AgLuOS (space group Cmme)
functional: HSE06
computed direct band gap: 2.231 eV

XA-type CoFe2Si, (001)-plane biaxial strain: +1.5%, cell clamped out of plane
functional: LDA
electronic density of states near the Fermi level (within about 0.2 eV): 0.567 states/eV per atom
Fermi-surface average of v_F: 3.199 10⁵ m/s
spin polarization near E_F: 10.27 %
maximum atom-resolved spin moment: 2.489 μB
E_strained − E_unstrained: 7.616 meV atom⁻¹
direction-averaged in-plane stress σ_ip (positive for tension): 7.837 GPa

Al2InP3 (space group I-4m2), at a pressure of 4 GPa
functional: HSE06
computed band-gap energy: 2.18 eV

AlAuTi (space group F-43m)
functional: PBEsol
average electron effective mass: 0.59 m_e

PdZr2H2 (space group I4/mmm)
functional: r2SCAN
remark: without LO-TO splitting
ω_max(Γ): 1179 1/cm

ordered Mg0.5Zn0.5 (space group Cmmm)
functional: PBEsol
mean atomic volume: 17.3 Å³ per atom

1T-HfSe2 (space group P-3m1), +1.8% shear strain between [1-100] and [11-20]
functional: r2SCAN+rVV10
average nearest-neighbor distance: 2.658 Å
minimum first-shell coordination distance d_min of Se: 2.658 Å
longest Se bond length in the first coordination shell: 2.674 Å

HfSi2C3 (space group P3m1)
functional: rev-vdW-DF2
ΔE_f: -0.12 eV atom⁻¹

ordered Rb0.5Li0.5I (space group Immm)
functional: vdW-DF
ΔE_f: -1.88 eV atom⁻¹

Pb2MgI6 (space group C2/m), uniaxial strain ε = +3% along [010]
functional: rVV10
remark: without LO-TO splitting
ω_max(Γ): 206 1/cm

SnRaCl6 (space group R-3)
functional: r2SCAN
mean atomic volume: 27.4 Å³ per atom

Al3Ru2 (space group I4/mmm), -4.5% isotropic strain within the (110) plane
functional: PET-MAD-S 1.6 (machine-learned potential)
lowest ω_opt(Γ) (< 0 if imaginary): 144.9 1/cm